Computed values

bulk diffusion of P in Ru
functional: DFT-PBEsol
remark: the same calculation in r2SCAN missed its lab check
Q (formation + migration): 3.96 eV